Computed values

gas-phase ion-pair formation e⁻ + Ti(tBu)Cl3 → TiCl3⁻ + tBu⁺ + e⁻ | B2GP-PLYP-D3(BJ)//ωB97X-D3(BJ) (remark: not checked against measurements) | thermodynamic threshold energy at 0 K: 6.90 eV
Hf⁺ + H⁻ ion-pair channel in gas-phase electron–HfH collisions | ωB97M-V//ωB97X-D3(BJ) (remark: not checked against measurements; includes a large, rough spin-orbit shift; spin-contaminated; an atom's spin-orbit lowering may be too small) | thermodynamic threshold energy at 0 K: 8.45 eV
gas-phase ion-pair formation e⁻ + SiCl2(OMe2) → SiCl(OMe2)⁺ + Cl⁻ + e⁻ | ωB97M-V//ωB97X-D3(BJ) (remark: not checked against measurements) | thermodynamic threshold energy at 0 K: 6.65 eV
dipolar dissociation (DD) channel e⁻ + MoO2Cl(OH) → Cl⁻ + [MoO2(OH)]⁺ + e⁻ (gas phase) | PBE0-D3(BJ)//ωB97X-D3(BJ) (remark: not checked against measurements) | thermodynamic threshold energy at 0 K: 9.74 eV
gas-phase reaction e + InO(OH) → OH⁺ + InO + 2e | r2SCAN-D4//ωB97X-D3(BJ) (remark: not checked against measurements) | thermodynamic threshold energy at 0 K: 16.02 eV
electron-impact fragmentation of NiCl2(AsH3) gas into the anion NiCl2⁻ and the cation AsH3⁺ | r2SCAN-D4//ωB97X-D3(BJ) (remark: not checked against measurements) | thermodynamic threshold energy at 0 K: 7.76 eV
the gas-phase dissociative ionization e⁻ + Si(nPr)(OMe)2 → Si(nPr)(OMe) + OCH3⁺ (rearranged) + 2 e⁻ | ωB97M-V//ωB97X-D3(BJ) (remark: not checked against measurements) | thermodynamic threshold energy at 0 K: 10.36 eV
reaction CHF2CF2(g) + e⁻ → CHF2⁺(g) + CF2⁻(g) + e⁻, parent molecule: 1,1,2,2-tetrafluoroethyl radical | B2GP-PLYP-D3(BJ)//ωB97X-D3(BJ) (remark: not checked against measurements) | thermodynamic threshold energy at 0 K: 10.80 eV
dissociative ionization of gas-phase BH2Br by electron impact to give BH2⁺ + Br + 2e⁻ | PBE0-D3(BJ)//ωB97X-D3(BJ) (remark: not checked against measurements) | thermodynamic threshold energy at 0 K: 12.97 eV
the gas-phase dissociative ionization e⁻ + Cu(acac) → Cu + acac⁺ (rearranged) + 2 e⁻, acac: acetylacetonato | ωB97M-V//ωB97X-D3(BJ) (remark: not checked against measurements) | thermodynamic threshold energy at 0 K: 11.69 eV
gas-phase electron-impact dissociative ionization (NbCl5)2 + e⁻ → NbCl5⁺ + NbCl5 + 2e⁻ | ωB97M-V//ωB97X-D3(BJ) (remark: not checked against measurements) | thermodynamic threshold energy at 0 K: 10.80 eV
the gas-phase ion-pair formation e⁻ + GeH(SiH3) → Ge(SiH3)⁺ + H⁻ + e⁻ | CCSD(T)//ωB97X-D3(BJ) (remark: not checked against measurements) | thermodynamic threshold energy at 0 K: 9.70 eV
gas-phase dissociative ionization e⁻ + AsH2Ph → AsH2⁺ + Ph + 2 e⁻ | B2GP-PLYP-D3(BJ)//ωB97X-D3(BJ) (remark: not checked against measurements) | thermodynamic threshold energy at 0 K: 12.50 eV
gas-phase dissociative electron attachment e⁻ + SiEtCl → SiEt⁻ + Cl | CCSD(T)//ωB97X-D3(BJ) (remark: not checked against measurements) | thermodynamic threshold energy at 0 K: 3.61 eV
the gas-phase dissociative electron attachment e⁻ + MoO2Cl(NMe2) → MoOCl(NMe2) + O⁻ | r2SCAN-D4//ωB97X-D3(BJ) (remark: not checked against measurements; a ground state's spin is unsure) | thermodynamic threshold energy at 0 K: 5.35 eV
dipolar dissociation (DD) channel e⁻ + RuH(CO)2 → H⁻ + [Ru(CO)2]⁺ + e⁻ (gas phase) | r2SCAN-D4//ωB97X-D3(BJ) (remark: not checked against measurements) | thermodynamic threshold energy at 0 K: 9.58 eV
the gas-phase ion-pair formation e⁻ + P(NMe2) → P⁻ + NMe2⁺ + e⁻ | ωB97M-V//ωB97X-D3(BJ) (remark: not checked against measurements; a ground state's spin is unsure; the ion is taken intact, though it has a lower isomer) | thermodynamic threshold energy at 0 K: 11.04 eV
gas-phase dissociative ionization e⁻ + Zn(NMe2)2 → Zn(NMe2) + NMe2⁺ + 2 e⁻ | ωB97M-V//ωB97X-D3(BJ) (remark: not checked against measurements; a ground state's spin is unsure; the ion is taken intact, though it has a lower isomer) | thermodynamic threshold energy at 0 K: 11.79 eV
electron-impact fragmentation of TiCl4(CO) gas into the anion TiCl4⁻ and the cation CO⁺ | ωB97M-V//ωB97X-D3(BJ) (remark: not checked against measurements) | thermodynamic threshold energy at 0 K: 11.09 eV
dissociative ionization of gas-phase SiHF2Br by electron impact to give SiHFBr⁺ + F + 2e⁻ | ωB97M-V//ωB97X-D3(BJ) (remark: not checked against measurements) | thermodynamic threshold energy at 0 K: 14.59 eV
electron attachment to an isolated SiH(NSi2H6) molecule with dissociation into neutral SiH and the NSi2H6⁻ anion | PBE0-D3(BJ)//ωB97X-D3(BJ) (remark: not checked against measurements) | thermodynamic threshold energy at 0 K: 1.65 eV
the gas-phase ion-pair formation e⁻ + HfCl4(AsH3) → HfCl3(AsH3)⁺ + Cl⁻ + e⁻ | PBE0-D3(BJ)//ωB97X-D3(BJ) (remark: not checked against measurements) | thermodynamic threshold energy at 0 K: 7.66 eV
gas-phase dissociative electron attachment e⁻ + Al(iPr)3 → Al(iPr)2⁻ + iPr | ωB97M-V//ωB97X-D3(BJ) (remark: not checked against measurements) | thermodynamic threshold energy at 0 K: 1.99 eV
gas-phase dissociative electron attachment e⁻ + AlMe(OMe)2 → AlMe(OMe)⁻ + OCH3 | B2GP-PLYP-D3(BJ)//ωB97X-D3(BJ) (remark: not checked against measurements) | thermodynamic threshold energy at 0 K: 3.93 eV